## LuSc2AlN4 (R3m)
PET-OMAD-S (machine-learned potential) results
remark: without LO-TO splitting
highest optical phonon frequency at Γ: 664 1/cm

## In7Sn2 (P-31m), (11-20) biaxial strain, ε = -0.8%
DFT-HSE06 results
remark: without LO-TO splitting
highest optical phonon frequency at Γ: 106 1/cm

## CsNbCl6 (R-3), at 4 GPa
DFT-HSE06 results
remark: without LO-TO splitting
highest optical phonon frequency at Γ: 388 1/cm

## Sr2TiRuO6 (I4/m), external pressure of 10 GPa
SevenNet-l3i5 (machine-learned potential) results
remark: without LO-TO splitting
highest optical phonon frequency at Γ: 815 1/cm